Simulation summary

At the r²SCAN level, an O vacancy close to the interface of a HfO₂/SiO₂ gate stack on Si₀.₇₅Ge₀.₂₅(001) biaxially strained to match Si (0.3 Å into the Si0.75Ge0.25 from interface 1, the upper (001) face of Si0.75Ge0.25 against SiO2, total charge 0, reaction: Si-Si + H2S → Si-SH + H-Si) (remark: one path at one site in one model; an end point may not be fully relaxed; the path dips below its end; not checked against measurements) shows an EFS − EIS of 1.44 eV.
At the HISS level, a Ge dangling bond (backed by two Ge and one Si) near the interface of SiO2 on relaxed Si0.25Ge0.75(001) (0.5 Å into the Si0.25Ge0.75 from interface 2, total charge 0, reaction: Ge• + HCl → Ge-Cl + H) (remark: one path at one site in one model; the released atom ends up bonded, not free; an end point may not be fully relaxed; the path dips below its start; the reactants have a lower arrangement; not checked against measurements) shows an EFS − EIS of -0.88 eV.
At the r²SCAN level, an O vacancy near the interface of HfO2 on Ge(001) (2.4 Å into the amorphous HfO2 from interface 1, the upper (001) face of Ge against HfO2, total charge +1, reaction: H in the O vacancy → the vacancy + H on a nearby anion) (remark: one path at one site in one model; not checked against measurements) shows an EFS − EIS of -0.53 eV.
At the HSE06 level, vacant O site near the boundary between non-crystalline ZrO₂ and non-crystalline Al₂O₃ (0.6 Å into the amorphous ZrO2 from interface 1, total charge 0, reaction: the O vacancy + H2 → 2 H on its cations) (remark: one path at one site in one model; the H2 is bound to the site; an end point may not be fully relaxed; the start is hardly a minimum; not checked against measurements) shows an EFS − EIS of -1.17 eV.
At the r²SCAN+rVV10 level, a regular Si-O bond near the interface of HfO2/SiO2 on Si(110) (1.0 Å into the amorphous SiO2 from interface 1, the upper (110) face of Si against SiO2, total charge 0, reaction: among the atoms of Si-O + HF, a step that breaks O-H and F-H and forms O-H, Si-F, O-Hf and Si-F) (remark: one path at one site in one model; not checked against measurements) shows an EFS − EIS of 0.44 eV.
At the r²SCAN+rVV10 level, a Ga DB backed by three N atoms near the interface of SiO₂ with the polar faces of GaN (0.7 Å into the GaN from interface 1, the Ga face, (0001), of GaN against SiO2, total charge 0, reaction: among the atoms of Ga-F + H2O, a step that breaks Ga-O, Ga-F and O-H and forms Ga-O, Ga-O and F-H) (remark: one path at one site in one model; an end point may not be fully relaxed; may include a change elsewhere in the stack; the path dips below its end; not checked against measurements) shows an EFS − EIS of 1.33 eV.